Relaxed structures from a DFT study of one impact of a neutral 25 eV Ar atom on β-Si3N4(0001) with 6.0 NH2 and 6.0 NH per nm², after 4.0 exchanges per nm² of NH2 for Cl; incident along the normal, on a line that passes 1.45 Å from Cl 0.3 Å above the top and 1.65 Å from H 0.8 Å below the top

They can include metastable forms, forms that only their symmetry keeps from distorting, and reference structures, such as a clean host or a free molecule. Many lattices were held, and may come from another functional. Learned potentials proposed many of the starting structures, and made any amorphous part.

A slab (6 Cl, 33 H, 63 N and 45 Si atoms), relaxed in r2SCAN with the first 60 atoms held:
147
Lattice="-6.5791 11.3953 0 -6.5791 -11.3953 0 0 0 23.3" pbc="T T F"
H -6.299 -6.236 2
H -8.83 -2.822 2
H -4.608 -2.337 2
H -2.251 0.976 2
H -6.299 1.361 2
H -11.187 1.461 2
H -8.83 4.775 2
H -4.608 5.26 2
H -6.299 8.957 2
H -7.236 -8.669 2.36
H -8.612 -5.731 2.36
H -3.89 -4.592 2.359
H -2.033 -1.933 2.36
H -7.236 -1.072 2.36
H -10.469 -0.794 2.359
H -8.612 1.866 2.36
H -3.89 3.005 2.359
H -7.236 6.525 2.36
N -6.782 -9.003 3.197
N -4.386 -7.597 3.197
Si -5.427 -6.218 3.197
N -8.549 -5.171 3.197
N -4.406 -4.818 3.197
Si -9.251 -3.586 3.197
Si -5.059 -1.591 3.197
N -6.782 -1.406 3.197
N -1.97 -1.372 3.197
N -10.985 -1.02 3.197
N -4.386 0 3.197
Si -2.672 0.213 3.197
Si -5.427 1.379 3.197
Si -11.638 2.207 3.197
N -8.549 2.426 3.197
N -4.406 2.779 3.197
Si -9.251 4.011 3.197
Si -5.059 6.006 3.197
N -6.782 6.191 3.197
N -4.386 7.597 3.197
Si -5.427 8.975 3.197
Si -7.731 -8.975 4.649
N -6.376 -6.19 4.649
Si -8.099 -6.006 4.649
Si -3.907 -4.011 4.649
N -2.193 -3.798 4.649
N -8.752 -2.778 4.649
N -4.609 -2.426 4.649
Si -1.52 -2.207 4.649
Si -7.731 -1.378 4.649
Si -10.487 -0.213 4.649
N -8.772 0 4.649
N -2.173 1.02 4.649
N -11.188 1.372 4.649
N -6.376 1.406 4.649
Si -8.099 1.591 4.649
Si -3.908 3.586 4.649
N -2.193 3.798 4.649
N -8.752 4.818 4.649
N -4.609 5.171 4.649
Si -7.731 6.218 4.649
N -6.376 9.003 4.649
N -6.796 -9.008 6.096
N -4.388 -7.6 6.113
Si -5.424 -6.21 6.099
N -8.538 -5.179 6.096
N -4.404 -4.804 6.096
N -10.962 -3.799 6.113
Si -9.245 -3.597 6.099
Si -5.065 -1.587 6.097
N -6.794 -1.409 6.1
N -1.957 -1.381 6.096
N -10.98 -1.009 6.1
N -4.387 0.003 6.113
Si -2.666 0.204 6.099
Si -5.42 1.39 6.099
Si -11.652 2.208 6.099
N -8.54 2.417 6.1
N -4.403 2.792 6.096
Si -9.252 4.003 6.097
Si -5.069 6.005 6.099
N -6.796 6.184 6.095
Si -5.42 8.978 6.097
N -6.37 -6.196 7.543
N -2.181 1.018 7.543
N -4.608 5.177 7.543
Si -7.747 -8.987 7.555
Si -8.08 -6.013 7.555
Si -3.908 -3.998 7.554
N -2.193 -3.799 7.641
N -8.75 -2.789 7.562
N -4.592 -2.407 7.552
Si -1.508 -2.213 7.555
Si -7.735 -1.387 7.562
Si -10.491 -0.205 7.562
N -11.199 1.375 7.562
N -6.368 1.415 7.562
Si -8.09 1.592 7.562
Si -3.91 3.606 7.554
N -8.779 4.823 7.552
Si -7.742 6.211 7.554
N -6.366 8.978 7.552
N -8.772 0 7.657
N -2.193 3.799 7.65
N -6.75 -9.005 8.946
N -8.564 -5.142 8.946
N -4.44 -4.867 8.912
N -6.707 -1.39 8.922
N -1.994 -1.318 8.912
N -11.008 -1.094 8.922
N -8.6 2.484 8.922
N -4.423 2.751 8.946
N -6.724 6.183 8.912
Si -5.462 -6.219 9.021
Si -9.27 -3.604 8.991
Si -5.025 -1.554 8.988
Si -2.654 0.243 9.021
Si -5.402 1.371 8.991
Si -11.644 2.233 8.991
Si -9.301 4.022 8.988
Si -5.042 5.976 9.021
Si -5.412 8.927 8.988
N -4.412 -7.589 9.098
N -4.366 0.019 9.097
N -4.38 7.57 9.098
H -7.113 -8.374 9.666
H -8.929 -5.772 9.666
H -3.695 2.75 9.666
H -3.982 -4.595 9.778
H -1.989 -1.851 9.778
H -7.159 -1.093 9.783
H -10.526 -0.85 9.783
H -8.631 1.944 9.783
H -7.188 6.445 9.777
N -6.407 -6.318 10.45
N -2.269 1.11 10.45
N -4.482 5.209 10.45
H -6.98 -5.521 10.704
H -1.292 1.208 10.705
H -4.887 4.314 10.705
Cl -8.748 -2.713 10.805
Cl -4.529 -2.439 10.807
Cl -11.134 1.335 10.805
Cl -6.436 1.377 10.805
Cl -8.781 4.895 10.807
Cl -6.428 8.941 10.807
H -5.886 -6.656 11.256
H -2.823 0.829 11.256
H -4.45 5.829 11.256
